Calculated properties

Within TASK, Ba<sub>2</sub>CrNbO<sub>6</sub> [Fm-3m] (uniaxial strain ∥ [111]: +1.6%) (remark: not the ground state) is found to have a net magnetic moment μ of 0.30 Bohr magnetons per atom. SnTmZn [P6<sub>3</sub>/mmc] was studied in DFT-PBEsol, where its net magnetic moment μ equals 0.41 Bohr magnetons per atom.